First-principles data

crystal	symmetry	system	method	result	expt.
SrAg$_{6}$Ge$_{2}$	P4/mmm, tetragonal	element: Ag	r2SCAN, initial state alone	mean initial-state estimate of the Ag 3d5/2 binding energy 368.42 eV; range of the initial-state estimates of Ag 3d5/2 over the sites 0.32 eV	-
AgZnInSe$_{3}$	Cm, monoclinic	-	HSE06+D3	formation energy -0.58 eV/atom	-
LiCaP(011) surface	Pnma, orthorhombic	-	r2SCAN meta-GGA	surface energy 0.98 J/m2	-
NaSr$_{3}$RuO$_{6}$	R$\bar{3}$c, rhombohedral	-	r2SCAN meta-GGA	calculated band gap 1.63 eV	-
VB$_{2}$O$_{4}$	C2/c, monoclinic	-	r2SCAN+U	largest atomic moment 2.18 μB; magnetisation 0.00 T; lead of parallel spins over the best other order -231 meV per magnetic atom	-
Ag$_{3}$Ga(PO$_{4}$)$_{2}$	C2/m, monoclinic	-	r2SCAN meta-GGA	magnetic moment 0.00 μB/atom	-
RbCu$_{4}$S$_{3}$	P4/mmm, tetragonal	-	r2SCAN meta-GGA	magnetic moment 0.00 μB/atom	-
palladinite (PdO)	-	-	HSE06 hybrid DFT	calculated band gap 0.90 eV	optical gap 0.6 eV (298 K, diffuse reflectance)
Cu2CdSnTe3S	Cm	-	HSE06+D3	calculated least direct gap 0.90 eV; calculated band gap with spin-orbit coupling 0.75 eV; density 6.04 g/cm³; energy above competing phases 17 meV/atom	-
LiV$_{3}$O$_{6}$	P1, triclinic	-	r2SCAN+U+rVV10	magnetic moment 0.00 μB/atom	-
SrIr$_{3}$Ge$_{2}$	P6/mmm, hexagonal	-	r2SCAN meta-GGA	formation energy -0.56 eV/atom	-
BiTh2N2	I4/mmm	-	r2SCAN meta-GGA	calculated band gap 0.00 eV	-